First-principles data

Crystal  Symmetry  Method  Result  experiment
AgScSe₂  P-42₁m  r²SCAN  elastic constant C13 52.47 GPa; elastic constant C33 92.72 GPa; elastic constant C44 35.28 GPa; Poisson's ratio (Hill average) 0.301; longitudinal speed of sound in a polycrystal 4.233 km/s; transverse speed of sound in a polycrystal 2.257 km/s  -
Co₂O₆Sr₃  I4/mmm  GGA-PBEsol  elastic constant C13 73.87 GPa; elastic constant C33 198.8 GPa; elastic constant C44 62.07 GPa; largest spin moment on one atom 1.831 μB; Poisson's ratio (Hill average) 0.267; longitudinal speed of sound in a polycrystal 6.193 km/s  -
ordered VMoS₀.₅Se₃.₅  P3m1  rVV10  elastic constant C13 13.31 GPa; elastic constant C33 51.54 GPa; elastic constant C44 10.88 GPa; largest spin moment on one atom 0.933 μB; Poisson's ratio (Hill average) 0.263  -
hcp In  P63/mmc  GGA-PBEsol  elastic constant C13 35.71 GPa; elastic constant C33 55.45 GPa; elastic constant C44 1.50 GPa; Poisson's ratio (Hill average) 0.465; longitudinal speed of sound in a polycrystal 2.530 km/s; transverse speed of sound in a polycrystal 0.645 km/s  In (A6 (tetragonal), I4/mmm): longitudinal speed of sound = 2460 m/s; In (I4/mmm): Poisson's ratio = 0.45 (298 K), transverse speed of sound = 0.74 km/s (293 K)
AgAl₂CuSe₄  I-42m  HISS  elastic constant C13 53.02 GPa; elastic constant C33 86.24 GPa; elastic constant C44 31.59 GPa; Poisson's ratio (Hill average) 0.330; longitudinal speed of sound in a polycrystal 4.520 km/s; transverse speed of sound in a polycrystal 2.277 km/s  -
InMoTi₂  P4/mmm  GGA-PBEsol  elastic constant C13 101.3 GPa; elastic constant C33 176.4 GPa; elastic constant C44 56.40 GPa; Drude plasma energy (mean over directions) 3.834 eV; Drude plasma energy (in the basal plane) 4.000 eV; Drude plasma energy (along c) 3.478 eV  -
Ba₂OP₂Sr₂  I4/mmm  GGA-PBEsol  elastic constant C13 24.40 GPa; elastic constant C33 94.62 GPa; elastic constant C44 21.73 GPa; Poisson's ratio (Hill average) 0.249; longitudinal speed of sound in a polycrystal 4.491 km/s; transverse speed of sound in a polycrystal 2.595 km/s  -
SiZn₂Zr  P4/mmm  GGA-PBEsol  elastic constant C13 76.05 GPa; elastic constant C33 185.7 GPa; elastic constant C44 77.37 GPa; Drude plasma energy (mean over directions) 5.908 eV; Drude plasma energy (in the basal plane) 6.197 eV; Drude plasma energy (along c) 5.284 eV  -